1. Ba$_{6}$Os$_{2}$N$_{6}$O (#148): AM05 density of states within about 0.4 eV of the Fermi level 0.678 states/eV per atom, largest spin moment on one atom 0.001 μB
2. BaRh2Zn (R3m), (11-20) surface, 4.4 Å film: HISS+SOC (remark: doubtful: it includes the strain energy of another functional's geometry) surface energy 1.07 J/m2
3. Cu$_{2}$HgSiS$_{2}$Se$_{2}$ (#42), (110) surface, 5.6 Å film: DFT-HSE06 theoretical smallest direct gap 1.985 eV
4. 1T-titanium disulfide, point defect $\mathrm{La_{Ti}}$, 1 in 9: MS1 (remark: doubtful: it includes the strain energy of another functional's geometry) substitution energy 0.84 eV
5. spinel magnesium orthogermanate, point defect $\mathrm{Pb_{Mg}}$, 1 in 16: DFT-r2SCAN substitution energy 6.66 eV
6. K$_{2}$ZrF$_{6}$ (potassium hexafluorozirconate) (#15): DFT-HSE06 theoretical band gap 8.08 eV
7. Hf$_{3}$NbC$_{4}$ (#65), point defect $\mathrm{Si_{C}}$ (next to 4 Hf and 2 Nb), 1 in 16: MS0 (remark: doubtful: it includes the strain energy of another functional's geometry) substitution energy 3.29 eV
8. SrCuNiF6 (C2), (100) surface, 8.1 Å film: DFT-HSE06 mean distance to the nearest neighbour 1.967 Å, distance between the film's outermost nuclei 7.132 Å, shortest distance between two atoms 1.859 Å
9. As2O3 (P21), sheet, 1 layer: HSE06+D3 cleavage energy 0.18 J/m2
10. Ca$_{2}$CdAsBi (#36), (100) surface, 4.5 Å film: DFT-PBEsol electron affinity 3.62 eV
11. ZrCuSi2 (P4/nmm), (100) surface, 7.4 Å film: DFT-PBEsol (remark: doubtful) density of states within about 0.2 eV of the Fermi level 0.550 states/eV per atom
12. Ca$_{3}$Ag$_{2}$Zn$_{2}$P$_{4}$ (#164), point defect $\mathrm{Y_{Ca}}$ (next to 3 Ag, 6 P and 3 Zn), 1 in 9: BEEF-vdW substitution energy 0.29 eV